the bands' velocities (r2SCAN, with PBEsol's spin-orbit correction) gives Sc3Te2S2 in C2/m a r2SCAN plasma energy including any spin-orbit correction of 2.77 eV. the bands' velocities (r2SCAN, with PBEsol's spin-orbit correction) gives Zr2PbSi3 in Pmmn a r2SCAN plasma energy including any spin-orbit correction of 2.98 eV. the bands' velocities (r2SCAN, with PBEsol's spin-orbit correction) gives Y2PPo in I41/amd (spin-orbit: if heavy) a r2SCAN plasma energy including any spin-orbit correction of 3.78 eV. the bands' velocities (r2SCAN, with PBEsol's spin-orbit correction) gives Hf2ZnC in Cmcm a r2SCAN plasma energy including any spin-orbit correction of 3.68 eV. the bands' velocities (r2SCAN, with PBEsol's spin-orbit correction) predicts that ScTaC in Pmmn has a r2SCAN plasma energy including any spin-orbit correction of 3.37 eV. the bands' velocities (r2SCAN, with PBEsol's spin-orbit correction) predicts that ZrTa2N in I4/mmm (spin-orbit: if heavy) has a r2SCAN plasma energy including any spin-orbit correction of 4.13 eV. the bands' velocities (r2SCAN, with PBEsol's spin-orbit correction) gives Y3TaPd12 in P4/mmm a r2SCAN plasma energy including any spin-orbit correction of 3.35 eV. the bands' velocities (r2SCAN, with PBEsol's spin-orbit correction) predicts that Ba3Au4Sn4 in Immm has a r2SCAN plasma energy including any spin-orbit correction of 3.19 eV. the bands' velocities (r2SCAN, with PBEsol's spin-orbit correction) gives TiPt8 in I4/mmm a r2SCAN plasma energy including any spin-orbit correction of 4.76 eV. the bands' velocities (r2SCAN, with PBEsol's spin-orbit correction) predicts that Ca2SnGe2 in P4/mbm has a r2SCAN plasma energy including any spin-orbit correction of 4.07 eV. the bands' velocities (r2SCAN, with PBEsol's spin-orbit correction) gives Sr3Ta4O12 in Im-3 a r2SCAN plasma energy including any spin-orbit correction of 3.67 eV. the bands' velocities (r2SCAN, with PBEsol's spin-orbit correction) gives Sn4SbTe7 in P-3m1 a r2SCAN plasma energy including any spin-orbit correction of 2.24 eV.